First-principles data

crystal & system & theory & remark & elastic tensor component C$_{44}$ [GPa] & elastic tensor component C$_{55}$ [GPa] & elastic tensor component C$_{66}$ [GPa] \\
\hline
polar orthorhombic (Pca2_1) HfO$_2$, Ce on 12.5% of cation sites, dopants filling adjacent cation planes in turn, planes normal to the polar phase's c axis & stress-free, Hf28Ce4O64 cell, single domain, axis 1 the long one and 3 along the polarization as counted from fluorite & r2SCAN & not checked against measurements & 90 & 79 & 120 \\
Pca2₁ Hf$_{0.5}$Zr$_{0.5}$O$_2$ with 12.5% Ce on the cation sites & (111) film at 0% biaxial strain, one quasi-random Hf14Zr14Ce4O64 cell, single domain, axis 1 the long one and 3 along the polarization as counted from fluorite & r²SCAN+rVV10 & not checked against measurements & 85 & 82 & 117 \\
Tb-substituted polar orthorhombic HfO$_2$ with Tb on 12.5% of cation sites and 3.12% of the O sites vacant to compensate it & stress-free, one quasi-random Hf28Tb4O62 cell, single domain, axis 1 the long one and 3 along the polarization as counted from fluorite & PBEsol & not checked against measurements & 74 & 54 & 100 \\
La,Ti-codoped polar orthorhombic (Pca2_1) ZrO$_2$ with La on 6.25% and Ti on 3.12% of the cation sites and compensating vacancies on 1.56% of the O sites & stress-free, one quasi-random Zr29La2TiO63 cell, single domain, axis 1 the long one and 3 along the polarization as counted from fluorite & PBEsol & not checked against measurements & 73 & 65 & 98 \\
polar orthorhombic (Pca21) Hf0.5Zr0.5O2 with Sc on 6.25% of the cation sites and compensating vacancies on 1.56% of the O sites & (001) film at 0% biaxial strain, one quasi-random Hf15Zr15Sc2O63 cell, single domain, axis 1 the long one and 3 along the polarization as counted from fluorite & PBEsol & not checked against measurements & 80 & 81 & 115 \\
Ca-substituted polar orthorhombic ZrO$_2$ with Ca on 3.12% of cation sites and 1.56% of the O sites vacant to compensate it & (111) film at +2% biaxial strain, one quasi-random Zr31CaO63 cell, single domain, axis 1 the long one and 3 along the polarization as counted from fluorite & PBEsol & not checked against measurements & 68 & 57 & 88 \\
polar orthorhombic Hf$_{0.5}$Zr$_{0.5}$O$_2$ (space group Pca2₁) & (111) film at 0% biaxial strain, one quasi-random Hf16Zr16O64 cell, single domain, axis 1 the long one and 3 along the polarization as counted from fluorite & PBEsol & not checked against measurements & 87 & 89 & 128 \\
polar orthorhombic (Pca21) ZrO2 with Al on 6.25% of the cation sites, compensating vacancies on 1.56% of the O sites and uncompensated vacancies on 1.56% of the O sites & stress-free, one quasi-random Zr30Al2O62 cell, single domain, axis 1 the long one and 3 along the polarization as counted from fluorite & r2SCAN & not checked against measurements & 70 & 49 & 95 \\
Er-substituted polar orthorhombic HfO$_2$ with Er on 18.8% of cation sites and 4.69% of the O sites vacant to compensate it & stress-free, one quasi-random Hf26Er6O61 cell, single domain, axis 1 the long one and 3 along the polarization as counted from fluorite & r²SCAN+rVV10 & not checked against measurements; the polar phase is strongly distorted & 75 & 61 & 85 \\
polar orthorhombic (Pca2_1) ZrO$_2$, Ce on 6.25% of cation sites, dopants filling adjacent cation planes in turn, planes normal to the polar phase's c axis & stress-free, Zr30Ce2O64 cell, single domain, axis 1 the long one and 3 along the polarization as counted from fluorite & r2SCAN & not checked against measurements & 83 & 78 & 114 \\
polar orthorhombic (Pca21) ZrO2 with Gd on 12.5% of the cation sites and compensating vacancies on 3.12% of the O sites & (111) film at 0% biaxial strain, one quasi-random Zr28Gd4O62 cell, single domain, axis 1 the long one and 3 along the polarization as counted from fluorite & PBEsol & not checked against measurements; a more distorted form of the stress-free polar phase is lower & 65 & 62 & 92 \\
Pca2₁ HfO$_2$ with 6.25% Si on the cation sites & (001) film at -1% biaxial strain, one quasi-random Hf30Si2O64 cell, single domain, axis 1 the long one and 3 along the polarization as counted from fluorite & r2SCAN & not checked against measurements & 88 & 53 & 110 \\
o-Hf$_{0.5}$Zr$_{0.5}$O$_2$ (Pca2₁, polar) with 3.12% of O sites vacant and uncompensated & (001) film at 0% biaxial strain, one quasi-random Hf16Zr16O62 cell, single domain, axis 1 the long one and 3 along the polarization as counted from fluorite & PBEsol & not checked against measurements & 86 & 89 & 128 \\
Ga,Sc-codoped polar orthorhombic (Pca2_1) ZrO$_2$ with Ga on 3.12% and Sc on 3.12% of the cation sites and compensating vacancies on 1.56% of the O sites & stress-free, one quasi-random Zr30GaScO63 cell, single domain, axis 1 the long one and 3 along the polarization as counted from fluorite & r²SCAN+rVV10 & not checked against measurements & 75 & 73 & 110 \\
Ba-substituted polar orthorhombic ZrO$_2$ with Ba on 3.12% of cation sites and 1.56% of the O sites vacant to compensate it & (001) film at +1% biaxial strain, one quasi-random Zr31BaO63 cell, single domain, axis 1 the long one and 3 along the polarization as counted from fluorite & r²SCAN+rVV10 & not checked against measurements & 82 & 75 & 103 \\
Pca2₁ ZrO$_2$ with 6.25% Ge on the cation sites & (001) film at +2% biaxial strain, one quasi-random Zr30Ge2O64 cell, single domain, axis 1 the long one and 3 along the polarization as counted from fluorite & PBEsol & not checked against measurements & 71 & 30 & 70 \\
Sr-substituted polar orthorhombic ZrO$_2$ with Sr on 6.25% of cation sites and 3.12% of the O sites vacant to compensate it & (111) film at -2% biaxial strain, one quasi-random Zr30Sr2O62 cell, single domain, axis 1 the long one and 3 along the polarization as counted from fluorite & r²SCAN+rVV10 & not checked against measurements & 77 & 73 & 92 \\
Y,Sc-codoped polar orthorhombic (Pca2_1) Hf$_{0.5}$Zr$_{0.5}$O$_2$ with Y on 3.12% and Sc on 3.12% of the cation sites and compensating vacancies on 1.56% of the O sites & stress-free, one quasi-random Hf15Zr15YScO63 cell, single domain, axis 1 the long one and 3 along the polarization as counted from fluorite & r2SCAN & not checked against measurements & 85 & 80 & 116 \\
Pca2₁ ZrO$_2$ with 12.5% Ti on the cation sites & (111) film at 0% biaxial strain, one quasi-random Zr28Ti4O64 cell, single domain, axis 1 the long one and 3 along the polarization as counted from fluorite & LDA & not checked against measurements & 82 & 84 & 125 \\
Gd,Ge-codoped polar orthorhombic (Pca2_1) ZrO$_2$ with Gd on 6.25% and Ge on 3.12% of the cation sites and compensating vacancies on 1.56% of the O sites & stress-free, one quasi-random Zr29Gd2GeO63 cell, single domain, axis 1 the long one and 3 along the polarization as counted from fluorite & r²SCAN+rVV10 & not checked against measurements & 69 & 63 & 102 \\
polar orthorhombic (Pca21) HfO2 with Mg on 6.25% of the cation sites and Ta on 12.5% of the cation sites & stress-free, one quasi-random Hf26Ta4Mg2O64 cell, single domain, axis 1 the long one and 3 along the polarization as counted from fluorite & LDA & not checked against measurements & 90 & 93 & 134 \\
Al- and W-codoped o-Hf$_{0.5}$Zr$_{0.5}$O$_2$ (Pca2₁), Al at 6.25% and W at 3.12% of the cation sublattice & stress-free, one quasi-random Zr15Hf14Al2WO64 cell, single domain, axis 1 the long one and 3 along the polarization as counted from fluorite & r2SCAN & not checked against measurements & 79 & 52 & 100 \\
Mg-substituted polar orthorhombic ZrO$_2$ with Mg on 6.25% of cation sites and 3.12% of the O sites vacant to compensate it & (111) film at 0% biaxial strain, one quasi-random Zr30Mg2O62 cell, single domain, axis 1 the long one and 3 along the polarization as counted from fluorite & r²SCAN+rVV10 & not checked against measurements & 62 & 66 & 90 \\
polar orthorhombic (Pca21) ZrO2 & (101) film at -1% biaxial strain, single domain, axis 1 the long one and 3 along the polarization as counted from fluorite & r²SCAN+rVV10 & not checked against measurements & 91 & 96 & 134 \\